First-principles data

Calculations on the reaction cyclo[C(CH2CH3)CH2CH2CHCH]* → EtCpH* + H* on Ru(10-15) (EtCpH: 1-ethylcyclopentadiene) with r²SCAN+rVV10//rev-vdW-DF2 (remark: not checked against measurements) yield a ΔE_r (each adsorbed species calculated separately) of -0.56 eV.
Calculations on the reaction MoH2(EtCp)2* + O* → MoH2(cyclo[C(CH2CH2)CHCHCHCH])(EtCp)* + OH* on Mo(110) with rev-vdW-DF2 (remark: this method puts whole depositions too far uphill) yield a ΔE_r (each adsorbed species calculated separately) of 0.64 eV.